Calculated properties

diniobium nitride in No. 162, F hopping between interstitial positions, highest-energy transition state of (001) in-plane migration, F with 4 Nb and 2 N neighbors | DFT-r2SCAN | minimum F-Nb distance: 2.12 Å | minimum F-N distance: 2.62 Å | F offset from the nearest ideal Nb position: 1.72 Å | F jump distance: 1.75 Å